First-principles data

Q: What does HISS give for F_O in amorphous In-Ga-Zn-O (In:Ga:Zn = 2:1:1) (at an O site with original bond lengths of 1.86 and 1.90 Å (Ga–O) and 2.05 Å (In–O)) (remark: a learned potential made the glass; not checked against measurements; one site in one model; one of its charges may have a lower form; includes a lasting rearrangement of the glass)?
A: The transition level below conduction band (+1/-1) is 0.03 eV.

Q: What does HISS give for Cl_O in amorphous In-Ga-Zn-O (In:Ga:Zn = 3:1:1) (parent site O, CN = 3: Ga (1.83 Å), In (2.07 Å), In (2.20 Å)) (remark: a learned potential made the glass; not checked against measurements; one site in one model; one of its charges may have a lower form; includes a lasting rearrangement of the glass)?
A: The transition level below conduction band (+1/-1) is -1.21 eV.

Q: What does HSE give for substitutional N on the O site in amorphous In-Ga-O (In:Ga = 1:5) (in place of an O atom that had three Ga nearest neighbors at 1.84, 1.91 and 1.95 Å) (remark: a learned potential made the glass; not checked against measurements, and a related check on crystals missed; a single hole may be bound too weakly; one site in one model)?
A: The transition level below conduction band (+1/0) is 1.35 eV, the transition level below conduction band (0/-1) is 1.31 eV, the transition level above valence band (+1/0) is 1.72 eV and the transition level above valence band (0/-1) is 1.76 eV.

Task: estimate the HSE result for self-trapped holes (a peroxide at charge +2) in amorphous Ga-Zn oxide (Ga:Zn = 1:5) (within a few Å of an O site at EV, original bond distances 1.89 Å (Ga–O) and 2.02/2.08/2.16 Å (Zn–O)) (remark: a learned potential made the glass; not checked against measurements, and a related check on crystals missed; a single hole may be bound too weakly; one site in one model; includes a lasting rearrangement of the glass; a lower form of another sort isn't counted).
Answer: transition level below conduction band (+2/+1) 0.59 eV, transition level below conduction band (+1/0) 2.43 eV, transition level above valence band (+2/+1) 1.97 eV and transition level above valence band (+1/0) 0.14 eV

Q: What does HSE06 (relaxed in HSE06) give for N_O in a-InGaZnO₄ (cooling rate 270 K/ps) (oxygen position formerly bound to two gallium atoms at 1.87 and 1.92 Å, indium at 2.18 Å and zinc at 2.22 Å) (remark: a learned potential made the glass; not checked against measurements, and a related check on crystals missed; the RPA puts such levels lower in energy; one site in one model; may include the glass's own relaxation; includes a lasting rearrangement of the glass)?
A: The transition level below conduction band (+1/-1) is 0.78 eV.

Task: estimate the HSE06 (relaxed in HSE06) result for oxygen vacancy in amorphous In–Ga–Zn–O (In:Ga:Zn = 1:3:2) (168-atom model no. 1) (remark: a learned potential made the glass; not checked against measurements; the RPA puts such levels lower in energy; corrected for the glass's own relaxation).
Answer: transition level below conduction band (+2/0, between each charge's most stable site) -0.08 eV

Task: estimate the HISS result for substitutional Cl on the O site in amorphous In-Zn-O (In:Zn = 5:1) (in place of an O atom that had three In nearest neighbors at 2.04, 2.07 and 2.11 Å) (remark: a learned potential made the glass; not checked against measurements; one site in one model; one of its charges may have a lower form; it settled at another place or with other bonds).
Answer: transition level below conduction band (+1/-1) -1.92 eV

Task: estimate the HSE result for hydrogen interstitial (H_i) in amorphous Sn-Zn oxide with Sn:Zn = 1:1 (155-atom model no. 5) (remark: a learned potential made the glass; not checked against measurements; the RPA puts such levels lower in energy).
Answer: transition level below conduction band (+1/-1, between each charge's most stable site, counting only the hydride at -1) -0.96 eV and transition level below conduction band (+1/-1, between each charge's most stable site) -0.67 eV

Q: What does HSE give for H at an interstitial site of a-InGaSnZnO (In:Ga:Sn:Zn = 2:1:1:2) (145-atom model no. 3) (remark: a learned potential made the glass; not checked against measurements; the RPA puts such levels lower in energy)?
A: The transition level below conduction band (+1/-1, between each charge's most stable site, counting only the hydride at -1) is -0.75 eV and the transition level below conduction band (+1/-1, between each charge's most stable site) is -0.34 eV.

Task: estimate the r²SCAN result for hydrogen interstitial (H_i) in amorphous In-Si oxide with In:Si = 14:1 (152-atom model no. 3) (remark: a learned potential made the glass; not checked against measurements; the RPA puts such levels lower in energy; the trap may ionise in a larger cell).
Answer: transition level below conduction band (+1/-1, between each charge's most stable site) -1.01 eV

Task: estimate the DD-RSH-CAM result for a fluorine dopant on an oxygen site (F_O) in HfO₄Zr in Cmmm, #65 (Wyckoff site 4g with 1 Hf and 2 Zr neighbors at an average distance of 2.10 Å) (remark: a lower state may be missing; this method missed its lab check).
Answer: transition level below conduction band (+1/0) 0.65 eV

Task: estimate the HSE result for oxygen vacancy in amorphous indium–germanium oxide (In:Ge atomic ratio 5:1) (O site with 2 In + 1 Ge neighbours, averaged over 6 sites) (remark: a learned potential made the glass; not checked against measurements; the RPA puts such levels lower in energy; some of its traps are shallow in r2SCAN, and may ionise in a larger cell; leaves out sites that trap nothing; at some sites another trap is over 1 eV lower).
Answer: transition level below conduction band (+2/0) -0.25 eV, transition level below conduction band (+2/0, after any downhill hop at each charge) -0.21 eV and transition level below conduction band (+2/0, with both charges kept at one site) -0.24 eV

Q: What does HSE give for a silicon dopant on an oxygen site (Si_O) in ferroelectric LiNbO₃ in R3c, #161 (remark: the host's gap is unsure)?
A: The transition level below conduction band (+4/+2) is 0.82 eV, the transition level below conduction band (+2/+1) is 0.79 eV and the transition level below conduction band (+1/-1) is 0.41 eV.

Q: What does HSE give for oxygen ad-atom on a free-standing single sheet of hexagonal BN (remark: the carrier is lower when delocalised; the conduction band edge is a weakly bound state; such values missed their lab check)?
A: The transition level below conduction band (+1/0) is 7.09 eV.

Task: estimate the HISS result for interstitial oxygen in amorphous indium gallium zinc oxide (In:Ga:Zn = 5:1:6) (at a site where it rests at charge 0 as a peroxide ion, with O bonded to In at 2.17 Å, Zn at 2.21 Å, In at 2.55 Å, and O bonded to In at 2.13 Å, In at 2.38 Å, In at 2.41 Å) (remark: a learned potential made the glass; not checked against measurements, and a related check on crystals missed; a single hole may be bound too weakly; one site in one model; a lower form of another sort isn't counted).
Answer: transition level below conduction band (-1/-2) 1.86 eV and transition level above valence band (-1/-2) 1.09 eV

Q: What does HISS give for F on O's site in amorphous Ga-Zn oxide (Ga:Zn = 1:1) (at an O site originally bonded to Ga at 1.85 Å, Ga at 1.89 Å, Zn at 2.12 Å, Zn at 2.25 Å) (remark: a learned potential made the glass; not checked against measurements; one site in one model)?
A: The transition level below conduction band (+1/-1) is 0.09 eV.

Task: estimate the DD-RSH-CAM result for a chromium dopant on a germanium site (Cr_Ge) in GeSi₃ in P4̄m2, #115 (alloy with an ordered atomic arrangement) (remark: may be too deep; less sure for a partly filled d or f shell; this method missed its lab check).
Answer: transition level below conduction band (0/-1) 0.26 eV

Task: estimate the HSE result for a zirconium dopant on a germanium site (Zr_Ge) in orthorhombic GeSe (remark: a less sure level; less sure for a partly filled d or f shell).
Answer: transition level below conduction band (+1/0) 0.09 eV

Q: What does HSE06 (relaxed in HSE06) give for F on O's site in amorphous In-Ga-Zn oxide (In:Ga:Zn = 1:4:1) (at an O site originally bonded to Ga at 1.82 Å, Ga at 1.83 Å, Zn at 2.02 Å) (remark: a learned potential made the glass; not checked against measurements; one site in one model; one of its charges may have a lower form; the ion has left its site, so it's more like an interstitial near a neutral vacancy; it settled at another place or with other bonds; includes a lasting rearrangement of the glass)?
A: The transition level below conduction band (+1/-1) is -0.49 eV.

Q: What does DD-PBE0 give for interstitial H in amorphous In2O3 (in cells of 150 atoms) (mean over sites) (remark: a learned potential made the glass; not checked against measurements; some of its traps are shallow in r2SCAN, and may ionise in a larger cell)?
A: The transition level below conduction band (+1/-1) is -1.08 eV and the transition level below conduction band (+1/-1, after any downhill hop at each charge) is -1.11 eV.

Q: What does DD-PBE0 give for F_O in amorphous In-Ga-Zn-O (In:Ga:Zn = 2:2:1) (in place of an O atom that had three In nearest neighbors at 2.05, 2.13 and 2.16 Å) (remark: a learned potential made the glass; not checked against measurements; one site in one model; includes a lasting rearrangement of the glass)?
A: The transition level below conduction band (+1/-1) is 0.14 eV.

Task: estimate the HSE06 (relaxed in HSE06) result for an interstitial O₂ molecule in a-InZnO with In:Zn = 1:1 (averaged over sites bordering voids) (remark: a learned potential made the glass; not checked against measurements, and a related check on crystals missed).
Answer: transition level below conduction band (0/-2) 0.42 eV

Q: What does HSE give for an interstitial O2 molecule in amorphous In-Ga-Zn oxide (In:Ga:Zn = 2:1:3) (at a site beside a void where it rests at charge 0 as a triplet O2 molecule, with O bonded to no metal, and O bonded to Zn at 2.39 Å) (remark: a learned potential made the glass; not checked against measurements, and a related check on crystals missed; one site in one model; includes a lasting rearrangement of the glass)?
A: The transition level below conduction band (0/-2) is 0.75 eV, the transition level below conduction band (0/-1) is 0.79 eV and the transition level below conduction band (-1/-2) is 0.72 eV.

Q: What does HISS give for N_O in amorphous In-Ga-Zn-O (In:Ga:Zn = 5:1:3) (at an O site with original bond lengths of 1.91 and 1.99 Å (Zn–O) and 2.25 Å (In–O)) (remark: a learned potential made the glass; not checked against measurements, and a related check on crystals missed; a single hole may be bound too weakly; one site in one model)?
A: The transition level below conduction band (+1/0) is 0.17 eV.

Q: What does DD-PBE0 give for interstitial H in amorphous In-W oxide (In:W = 14:1) (mean over sites) (remark: a learned potential made the glass; not checked against measurements; single trapped electrons weren't searched, and may be lower in hybrids; some of its traps are shallow in r2SCAN, and may ionise in a larger cell)?
A: The transition level below conduction band (+1/-1) is -0.56 eV and the transition level below conduction band (+1/-1, after any downhill hop at each charge) is -0.57 eV.